r2SCAN+rVV10 gives CsKIn₂Sb₈ in Pmn2₁ a shear elastic modulus of 14 GPa and a Young's modulus of 36 GPa. r2SCAN meta-GGA predicts that Dy₃LuO₆ in Ia3̄ has a shear elastic modulus of 69 GPa and a Young's modulus of 180 GPa. r2SCAN meta-GGA gives MgBeBN in P3̄m1 a shear elastic modulus of 148 GPa and a Young's modulus of 347 GPa. r2SCAN meta-GGA predicts that Sr₄Ag₂HgCd₃V₆O₂₄ in P1 has a shear elastic modulus of 24 GPa and a Young's modulus of 64 GPa.